LDA predicts that BaMnSb₂O₈ in C2/m (magnetic configuration: parallel) has a maximum site-projected spin moment of 2.566 μB.

vdW-DF2 predicts that V₇Cu in I4/mmm has an electronic density of states near the Fermi level (within about 0.2 eV) of 1.390 states/eV per atom.

r2SCAN gives NbRu₃ in P6₃/mmc a bulk modulus B of 285 GPa.

HSE06 predicts that Ba₂TiSTe₂Se in Immm (remark: doubtful: it includes the strain energy of another functional's geometry) has an enthalpy of formation of -1.7 eV atom⁻¹.